Task: estimate the ωB97M-V//r2SCAN+rVV10 result for AlMe2Cl adsorbed on chlorinated α-Al2O3(0001), with 5.1 terminal Cl and 5.1 bridging OH per nm² (coverage 0.73 per nm², intact) (remark: not checked against measurements; counts from the monomer, though the vapour can be largely dimers).
Answer: E_slab+ads − E_slab − E_ads,free -0.84 eV

Task: estimate the transition-state theory on HSE06-D3(BJ)//r2SCAN+rVV10 result for imidazole adsorbed on a-SiO2 slab with 4.1 surface OH per nm² (at a gas pressure of 10 Pa, in a 1.45 nm² simulation cell) (remark: not checked against measurements; one patch of a glass that a learned potential made; the slab has a lower form).
Answer: log10(equilibrium coverage) of the molecularly adsorbed species at 250 °C, as a fraction of sites and with reactions neglected -0.4

Q: What does rev-vdW-DF2//r2SCAN+rVV10 give for HfCp(NMe2)3 adsorbed on 4H-SiC(0001), with one OH on each top Si atom (coverage 1.02 per nm², intact) (remark: not checked against measurements; an idealized termination)?
A: The E_slab+ads − E_slab − E_ads,free is -0.64 eV.

Task: estimate the LAK + Boltzmann transport with a constant mean free path result for RbIn4 (space group I4/mmm) (r2SCAN structure) (remark: not checked against measurements).
Answer: three-axis average of the transverse orbital MR at a field-mean free path product of 100 T nm 3.3 %, three-axis average of the transverse orbital MR at a field-mean free path product of 1000 T nm 82 %, orbital magnetoresistance with field parallel to current (average of three axes, B times mean free path = 100 T nm) 1.2 % and orbital magnetoresistance with field parallel to current (average of three axes, B times mean free path = 1000 T nm) 18 %